- tetragonal Pb2ZrTiO6(110) surface (P4mm, No. 99): HSE06, as a correction to r2SCAN electron affinity (EA) from the HSE06 hybrid functional 2.72 eV, HSE06 ionization potential 6.18 eV
- orthorhombic perovskite LaYO3(100) surface: HSE06, as a correction to r2SCAN (remark: about 0.3 eV more on a face of like energy) electron affinity (EA) from the HSE06 hybrid functional 0.06 eV, HSE06 E_vac − E_VBM at the most stable surface 6.40 eV
- monoclinic RbSc3Ta2W2O16(100) surface (C2/c, No. 15): HSE06, as a correction to r2SCAN electron affinity (EA) from the HSE06 hybrid functional -0.89 eV, HSE06 E_vac − E_VBM at the most stable surface 4.08 eV
- rhombohedral LaO(NO3) (R32, No. 155), (10-14) surface plane: HSE06, as a correction to r2SCAN electron affinity (EA) from the HSE06 hybrid functional 3.30 eV
- monoclinic ZnHfTa2O8(101) surface (P2, No. 3): HSE06, as a correction to r2SCAN (remark: a learned potential puts a cut that couldn't be used 0.22 J/m² lower) electron affinity (EA) from the HSE06 hybrid functional 3.04 eV, HSE06 ionization potential 8.52 eV
- Ba2V2O7 (P-1), (010) surface: HSE06, as a correction to r2SCAN electron affinity (EA) from the HSE06 hybrid functional 2.63 eV, HSE06 ionization potential 7.88 eV
- A-type Y2O3 (P-3m1), (0001) surface: HSE06, as a correction to r2SCAN electron affinity (EA) from the HSE06 hybrid functional 1.39 eV, HSE06 ionization potential 7.13 eV; vs measured: Y2O3 (Ia-3): electron affinity 1.84 eV
- Ca2ErTaO6 (R3), (11-20) surface: HSE06, as a correction to r2SCAN (remark: 4f levels left out) electron affinity (EA) from the HSE06 hybrid functional 1.06 eV, HSE06 ionization potential 7.14 eV
- pyrochlore-type La2Zr2O7(211) surface: HSE06, as a correction to r2SCAN electron affinity (EA) from the HSE06 hybrid functional 0.71 eV, HSE06 ionization potential 6.37 eV
- double perovskite Ca2GdTaO6(001) surface: HSE06, as a correction to r2SCAN (remark: from the mean of two faces 1.0 eV apart; about 0.8 eV more on a face of like energy) electron affinity (EA) from the HSE06 hybrid functional 0.70 eV, HSE06 ionization potential 6.14 eV
- orthorhombic BiTaO4(010) surface (Pnna, No. 52): HSE06, as a correction to r2SCAN electron affinity (EA) from the HSE06 hybrid functional 1.36 eV, HSE06 E_vac − E_VBM at the most stable surface 5.90 eV
- orthorhombic Sr3ONF(010) surface (Imm2, No. 44): HSE06, as a correction to r2SCAN electron affinity (EA) from the HSE06 hybrid functional 0.10 eV, HSE06 E_vac − E_VBM at the most stable surface 2.60 eV
- monoclinic YBi2ScO8(22-1) surface (C2/c, No. 15): HSE06, as a correction to r2SCAN electron affinity (EA) from the HSE06 hybrid functional 5.99 eV
- monoclinic K2Ra2BaO4(001) surface (C2/m, No. 12): HSE06, as a correction to r2SCAN electron affinity (EA) from the HSE06 hybrid functional 0.39 eV, HSE06 E_vac − E_VBM at the most stable surface 2.73 eV
- hexagonal PrO(NO3) (P-62c, No. 190), (10-10) surface plane: HSE06, as a correction to r2SCAN (remark: 4f levels left out) electron affinity (EA) from the HSE06 hybrid functional 2.66 eV
- trigonal Dy2O2(CN2) (P-3m1, No. 164), (01-11) surface plane: HSE06, with the vacuum from r2SCAN (remark: 4f levels left out) electron affinity (EA) from the HSE06 hybrid functional 1.24 eV, HSE06 E_vac − E_VBM at the most stable surface 6.43 eV
- tetragonal Ba8ZrTi7O24(100) surface (I4mm, No. 107): HSE06, as a correction to r2SCAN electron affinity (EA) from the HSE06 hybrid functional 2.14 eV, HSE06 E_vac − E_VBM at the most stable surface 5.48 eV
- monoclinic LuHfTaO6(001) surface (P2_1/c, No. 14): HSE06, as a correction to r2SCAN electron affinity (EA) from the HSE06 hybrid functional 2.28 eV, HSE06 ionization potential 8.37 eV
- hexagonal La2O3 (P-3m1), (01-11) surface: HSE06, as a correction to r2SCAN (remark: about 0.5 eV more on a face of like energy) electron affinity (EA) from the HSE06 hybrid functional 0.63 eV, HSE06 E_vac − E_VBM at the most stable surface 5.91 eV; vs measured: La2O3 (P-3m1): electron affinity 1.9 eV
- monazite-type LaAsO4 (P21/c), (011) surface: HSE06, as a correction to r2SCAN electron affinity (EA) from the HSE06 hybrid functional 2.06 eV, HSE06 ionization potential 8.47 eV
- Ac2S3 (Pnma), (100) surface: HSE06, as a correction to r2SCAN electron affinity (EA) from the HSE06 hybrid functional 4.24 eV, HSE06 E_vac − E_VBM at the most stable surface 6.37 eV
- triclinic CaNdNiTaO6(011) surface (P-1, No. 2): HSE06, as a correction to r2SCAN+U (remark: about 1.7 eV more on a face of like energy; 4f levels left out) electron affinity (EA) from the HSE06 hybrid functional 0.61 eV, HSE06 ionization potential 5.71 eV